Computed values

r²SCAN-D4//PBE0-D3(BJ) gives the gas-phase reaction TiCl3(NHEt) → TiCl3 + NHEt (remark: not checked against measurements) an enthalpy of bond dissociation at 298 K of 326.4 kJ/mol. r²SCAN-D4//PBE0-D3(BJ) predicts that the gas-phase reaction PCl2(OEt) → PCl2 + OEt (remark: not checked against measurements) has an enthalpy of bond dissociation at 298 K of 337.1 kJ/mol.